Ca$_{2}$Pt$_{7}$AlAs$_{3}$ (space group I-4m2) / r2SCAN meta-GGA / ρλ along the worst axis 99.0 ×10⁻¹⁶ Ω m²
langasite-type BTGS / r2SCAN meta-GGA / in-plane (ab) electron effective mass 1.1 m_e / m$_{e}$*[001] 0.41 m_e
Ta$_{4}$BTe$_{4}$ (space group Pbam) / r²SCAN+rVV10 / electronic DOS at the Fermi energy 0.45 per eV per atom
Sc$_{8}$Ni$_{2}$Zn (space group C2/m) / r2SCAN meta-GGA / elastic shear modulus 26.1 GPa / Young's modulus E 69.1 GPa / Poisson's coefficient ν 0.32 / theoretical density 3.93 g/cm^3 / K 65.3 GPa / Ranganathan–Ostoja-Starzewski anisotropy index 0.57
Ba$_{2}$BiAmO$_{6}$ (space group C2/m) / r2SCAN meta-GGA / mean atomic volume 16.8 A^3/atom
Cs$_{3}$Fe$_{2}$Cl$_{9}$ (space group P-3m1) / r²SCAN+U+rVV10 / mean Cs Bader volume 34.0 Å3 / mean Fe Bader volume 9.6 Å3 / mean Cl Bader volume 29.2 Å3
Y$_{4}$ZnS$_{3}$ (space group I4/mmm) / r2SCAN meta-GGA / partial DOS of Y 4d states at E$_{F}$ per eV and Y atom 0.44 / partial DOS of Zn 3d states at E$_{F}$ per eV and Zn atom 0.009 / partial DOS of S 3p states at E$_{F}$ per eV and S atom 0.046
CaSnO2S (space group P4mm) / r2SCAN meta-GGA / O-site V$_{zz}$ 9.36 ×10²¹ V/m² / EFG asymmetry parameter η at the O site 0.78 / modulus of the oxygen nuclear quadrupole coupling e²Qq/h 5.79 MHz / highest-frequency O NQR line 1.59 MHz / S-site V$_{zz}$ 14.8 ×10²¹ V/m² / EFG asymmetry parameter η at the S site 0.00
ReIr2 (space group Cmcm) / r2SCAN meta-GGA / mean atomic volume 14.2 A^3/atom
HoPdGa2 (space group Cmcm) / r2SCAN meta-GGA / mean atomic volume 18.1 A^3/atom
SrCuSn$_{4}$ (space group P2$_{1}$/m) / r2SCAN meta-GGA / DOS at E$_{F}$ with SOC 0.43 per eV per atom
K$_{3}$AgPu$_{2}$S$_{6}$ (space group C2/m) / r²SCAN+rVV10 / Ag-site V$_{zz}$ 2.49 ×10²¹ V/m² / EFG asymmetry parameter η at the Ag site 0.21
C$_{23}$H$_{14}$O (space group P-1) / HSE06 hybrid DFT / calculated smallest direct band-gap energy E$_{g}$,dir 2.52 eV / calculated band gap including spin-orbit coupling 2.49 eV
CdTiTeO$_{6}$ (space group P-31c) / r2SCAN meta-GGA / 4d orbital population per Cd atom (occupied states) 9.9 / centroid of the occupied Cd 4d PDOS (E$_{VBM}$ = 0) -5.78 eV / 3d orbital population per Ti atom (occupied states) 1.9 / centroid of the occupied Ti 3d PDOS (E$_{VBM}$ = 0) -2.90 eV / 5s orbital population per Te atom (occupied states) 0.7 / centroid of the occupied Te 5s PDOS (E$_{VBM}$ = 0) -9.10 eV
Sc$_{2}$Ru$_{2}$C$_{3}$ (space group C2/m) / r2SCAN meta-GGA / ρλ along the worst axis 25.0 ×10⁻¹⁶ Ω m²
YRu4Si2 (space group P42/mnm) / r2SCAN meta-GGA / K$_{0}$ 217 GPa
Ti$_{2}$Pt$_{8}$Si (space group Immm) / r2SCAN meta-GGA / distance between the nearest platinum and silicon atoms 2.33 angstrom / distance between the nearest titanium and platinum atoms 2.70 angstrom / nearest-neighbour Pt–Pt distance 2.71 angstrom
Ac$_{2}$MgN$_{2}$Br$_{2}$ (space group I4/mmm) / r²SCAN+rVV10 shifted to the HSE06 gap / RI at 589 nm (polarization ⊥ c) 2.37 / refractive index n$_{c}$ at 589 nm 2.49
chromatite (calcium chromate) / HSE06 hybrid DFT / calculated smallest direct band-gap energy E$_{g}$,dir 3.70 eV / calculated band gap including spin-orbit coupling 3.70 eV
Na2LaYTe4 (space group P2/m) / r²SCAN+rVV10 / La-site V$_{zz}$ 1.35 ×10²¹ V/m² / EFG asymmetry parameter η at the La site 0.59 / modulus of the lanthanum nuclear quadrupole coupling e²Qq/h 6.71 MHz / highest-frequency La NQR line 1.38 MHz / Y-site V$_{zz}$ 0.50 ×10²¹ V/m² / EFG asymmetry parameter η at the Y site 0.94
Nb$_{3}$VRu$_{2}$ (space group Cmmm) / r2SCAN meta-GGA / average Bader charge of Nb 0.76 e / average Bader charge of V 0.31 e / average Bader charge of Ru -1.30 e
LaInMo$_{2}$O$_{8}$ (space group P-3m1) / r²SCAN+U / band gap pressure coefficient -306 meV/GPa / calculated change in band gap per unit volumetric strain 8.90 eV / calculated volume deformation potential of the minimum direct band gap 8.90 eV / K 29.1 GPa
Y$_{5}$Rh$_{4}$Au (space group P4/mmm) / r2SCAN meta-GGA / ħω_p (intraband, unscreened) 4.60 eV / smallest principal value of unscreened ħω_p 4.53 eV / first (lowest) plasmon energy 11.37 eV / plasmonic FOM (−Re ε/Im ε) at 633 nm 0.86 / solar absorptance of an opaque sample 39 % / visible light transmittance of a 10 nm film 51 %
BaAg$_{4}$Sn (space group F-43m) / r2SCAN meta-GGA / ε″ (interband, 3 eV) 9.4 / ε″ (interband, 5 eV) 2.6
Gd2S3-type Sc2O3 (space group Pnma) / r2SCAN meta-GGA / ΔH$_{f}$ -3.71 eV per atom [experiment: Sc2O3 (cubic, Ia-3): formation enthalpy = -1909 kJ/mol]
ordered YIr$_{2}$Ge$_{1.5}$Si$_{0.5}$ (space group P-4m2), 193Ir Mössbauer parameters / r2SCAN meta-GGA / site-averaged isomer shift δ$_{IS}$ (rel. to Ir metal) 0.25 mm/s
Cs$_{4}$OI$_{2}$ (space group I4/mmm) / r²SCAN+rVV10 shifted to the HSE06 gap / refractive index in the long-wavelength limit 1.73 / electronic contribution to the dielectric constant 3.00 / refractive index at a wavelength of 589 nm 1.78 / birefringence Δn at long wavelengths 0.046 / optical anisotropy Δn (589 nm) 0.060 / direct optical absorption onset E$_{onset}$ at 1 μm⁻¹ 3.48 eV
NaMn(SCN)3·3H2O (space group P-3) / r²SCAN+rVV10 / energy offset ΔE to the next same-spin valence band 0.00 eV
CsNaLiBr$_{3}$ (space group Cmcm) / r²SCAN+rVV10 / modulus of the sodium nuclear quadrupole coupling e²Qq/h 0.473 MHz / highest-frequency Na NQR line 0.256 MHz / Li-site V$_{zz}$ -0.059 ×10²¹ V/m² / EFG asymmetry parameter η at the Li site 0.21 / modulus of the lithium nuclear quadrupole coupling e²Qq/h 0.057 MHz / highest-frequency Li NQR line 0.029 MHz
CsMn3O6 (space group C2) / HSE06 hybrid DFT / calculated smallest direct band-gap energy E$_{g}$,dir 2.68 eV
ordered Ba$_{0.5}$Sr$_{0.5}$Sb (space group P-62m), 121Sb Mössbauer parameters / r²SCAN+rVV10 / mean IS (vs. InSb) 0.52 mm/s
Sc$_{5}$HfN$_{5}$ (space group C2/m) / r2SCAN meta-GGA / intraband plasma frequency 3.74 eV / √⟨v_F²⟩ 4.93 ×10⁵ m/s / ρ$_{0}$ × λ 18.4 ×10⁻¹⁶ Ω m² / lowest plasma frequency ω$_{p}$ 3.29 eV / largest principal plasma frequency 3.97 eV / resistivity × MFP along the best axis 16.0 ×10⁻¹⁶ Ω m²